First-principles data

Calculations on the calcium tungsten oxide Ca₃WO₆ (#148) with r²SCAN yield a √⟨u_c²⟩ of Ca at 298 K of 0.082 angstrom, a square root of the mean-square displacement (MSD) of Ca along an axis normal to c at 298 K of 0.075 angstrom, a √⟨u_c²⟩ of W at 298 K of 0.065 angstrom, a square root of the mean-square displacement (MSD) of W along an axis normal to c at 298 K of 0.061 angstrom, a √⟨u_c²⟩ of O at 298 K of 0.087 angstrom and a square root of the mean-square displacement (MSD) of O along an axis normal to c at 298 K of 0.081 angstrom.

Calculations on holes in Y2Ti2O7 (C2/m) with HSE06 with spin–orbit coupling yield a (PF/τ)_max (300 K) of 14 ×10¹⁰ W/(m K² s), a (PF/τ)_max (600 K) of 26 ×10¹⁰ W/(m K² s) and a (PF/τ)_max (900 K) of 31 ×10¹⁰ W/(m K² s).

Calculations on Mg₂GeSiN₄ (#31) (for T = 300 K) with r²SCAN yield a lattice thermal conductivity κL of an individual 100 nm crystallite along the a axis of 28 W/(m·K), a lattice thermal conductivity κL of an individual 100 nm crystallite along the b axis of 14 W/(m·K) and a lattice thermal conductivity along the c axis within a single 100 nm grain of 22 W/(m·K).

With r²SCAN, we obtain for VCu₃Te₃S (#160) an average phonon frequency of the Cu atoms of 141 cm⁻¹, an average phonon frequency of the V atoms of 276 cm⁻¹, an average phonon frequency of the Te atoms of 121 cm⁻¹ and an average phonon frequency of the S atoms of 278 cm⁻¹.

Calculations on the barium strontium rhodium oxide Ba₂SrRhO₆ (#12) with r²SCAN yield a highest phonon frequency ω_max of 713 cm⁻¹, an average phonon frequency of 274 cm⁻¹, a Debye characteristic temperature from the first moment of the phonon spectrum of 526 K, a largest phonon DOS gap of 66 cm⁻¹, a ZPE of 50.9 meV/atom and a cv at 298 K of 0.371 J g⁻¹ K⁻¹.

With r2SCAN with spin–orbit coupling, we obtain for free holes in cubic NiP₂ (#205) (remark: The undoped crystal's own electrons and holes change the coefficient by 10 μV/K or more up to 10²⁰ per cm³ at 300 K, up to 10²⁰ at 600 K and up to 10²¹ at 900 K, and the second set's often at heavier doping and lower temperature too. Those values hang on the overlap, and on giving electrons and holes the same relaxation time. r2SCAN can close a real gap. HSE06 gives these bands no gap) a Seebeck coefficient S at T = 600 K and doping concentration 1e+18 cm⁻³ of 100 uV/K, a Seebeck coefficient S at T = 600 K and doping concentration 1e+19 cm⁻³ of 102 uV/K, a Seebeck coefficient S at T = 600 K and doping concentration 1e+20 cm⁻³ of 117 uV/K and a Seebeck coefficient S at T = 600 K and doping concentration 1e+21 cm⁻³ of 100 uV/K.

Calculations on the zirconium nitride Zr₈N₅ (#115) with r²SCAN yield a plasma energy ħω_p of 3.2 eV, a root-mean-square Fermi velocity of 0.41 ×10⁶ m/s, a total density of states at EF (spin up + spin down) of 0.34 per eV per atom, a dimensionless electron–phonon coupling (EPC) strength λ of 0.40, a transport EPC parameter of 0.46 and a phonon energy at 50% of the integrated transport EPC strength λtr of 24 meV.

With r²SCAN, we obtain for Ce3AlVS7 (P63) (at 600 K) a κL along a of 0.89 W/(m·K), a lattice thermal conductivity κl in the b direction of 0.89 W/(m·K) and a lattice thermal conductivity κl in the c direction of 1.4 W/(m·K).

Calculations on electrons in BaBiO2I (Cmcm) with HSE06 with spin–orbit coupling yield a Seebeck coefficient S at T = 300 K and doping concentration 1e+18 cm⁻³ of -592 uV/K, a Seebeck coefficient S at T = 300 K and doping concentration 1e+19 cm⁻³ of -394 uV/K, a Seebeck coefficient S at T = 300 K and doping concentration 1e+20 cm⁻³ of -201 uV/K and a Seebeck coefficient S at T = 300 K and doping concentration 1e+21 cm⁻³ of -53 uV/K.

Calculations on rock-salt HfN with r²SCAN yield a mean onsite force constant of the hafnium atoms of 218 N/m and a mean onsite force constant of the nitrogen atoms of 203 N/m.

With r²SCAN, we obtain for BiLaO₂S (#156) an ωLO,max of 506 cm⁻¹.

With r2SCAN+rVV10, we obtain for the zirconium ruthenium iodide ZrRuI₆ (#157) (for T = 600 K) a median group speed of heat-carrying modes in the direction of best heat conduction of 1.5 km/s and a median lifetime of heat-carrying phonons along the direction of highest thermal conductivity of 4.8 ps.